Calculated properties

Q: What does HSE06+SOC give for Na₂Se₂ (sodium diselenide) (#194)?
A: The undoped conductivity over relaxation time (a, 900 K) is 0.0015 ×10¹⁸ per Ω m s and the undoped conductivity over relaxation time (c, 900 K) is 0.0029 ×10¹⁸ per Ω m s.